DFT results

Q: What does DFT-PBE give for HfSnO4 (space group P-4m2) (remark: doubtful: it includes the strain energy of another functional's geometry)?
A: The ΔE_f is -2.4 eV per atom.

Q: What does rev-vdW-DF2 give for PbSnCl4 (space group R-3m)?
A: The ΔE_f is -1.2 eV per atom.

Q: What does DFT-PBEsol give for Mo2MnB2 (space group P4/mbm) (remark: not the ground state)?
A: The ΔE_f is -0.5 eV per atom.

Q: What does revTPSS give for AuSb2 (space group Pa-3)?
A: The ΔE_f is -0.1 eV per atom.
When it is measured, the formation enthalpy is -19.5 kJ/mol (298 K).

Task: estimate the PET-OMat-S (machine-learned potential) result for Ga3B3N5P (space group P3m1) (remark: doubtful: it includes the strain energy of another functional's geometry).
Answer: ΔE_f -0.4 eV per atom

Task: estimate the r²SCAN+rVV10 result for ordered CdSe0.2Te0.8 (space group R3m) (remark: doubtful: it includes the strain energy of another functional's geometry).
Answer: ΔE_f -0.5 eV per atom

Task: estimate the SevenNet-l3i5 (machine-learned potential) result for Sr3HfZr2O9 (space group Cmmm).
Answer: ΔE_f -3.2 eV per atom

Q: What does optB88-vdW give for ordered In2S1.5Te1.5 (space group C2/m)?
A: The ΔE_f is -0.5 eV per atom.

Task: estimate the MACE-MPA-0 (machine-learned potential) result for W3Re (space group Pm-3n).
Answer: ΔE_f 0.0 eV per atom

Task: estimate the DFT-PBE result for Ga3AsSb2 (space group Cc) (P1 order) (remark: doubtful: it includes the strain energy of another functional's geometry).
Answer: ΔE_f -0.2 eV per atom

Task: estimate the MACE-MPA-0 (machine-learned potential) result for Zn3SSeTe (space group P3m1).
Answer: ΔE_f -0.6 eV per atom

Task: estimate the DFT-PBEsol result for ordered ZnSe0.5Te0.5 (space group P-4m2).
Answer: ΔE_f -0.5 eV per atom

Task: estimate the DFT-PBE result for AgNi2Sn (space group Fm-3m).
Answer: ΔE_f -0.1 eV per atom

Q: What does DFT-PBEsol give for Cd6S5Se (space group P-3m1)?
A: The ΔE_f is -0.5 eV per atom.

Task: estimate the RPBE result for ordered ScIn1.5Ga1.5O6 (space group R3) (remark: doubtful: it includes the strain energy of another functional's geometry).
Answer: ΔE_f -1.9 eV per atom

Task: estimate the PET-OMAD-S (machine-learned potential) result for Ta3VC4 (space group P21/m).
Answer: ΔE_f -0.6 eV per atom